Simulation summary

aqueous [Zn(C6H15NO3)(H2O)2]²⁺, octahedral, singlet, ligand bound by 3 alcohol OH and 1 amine N, protonated at coordinated alcohol O ×3; ligand, in any protonation state: triethanolamine by B3LYP-D4/C-PCM with 12 explicit outer waters -> mean bond length from Zn to the ligand's amine N 2.145 Å, mean bond length from Zn to the ligand's alcohol OH 2.188 Å, mean bond length from Zn to water 2.085 Å, number of hydrogen bonds donated to the outer waters 6, number of hydrogen bonds accepted from the outer waters 4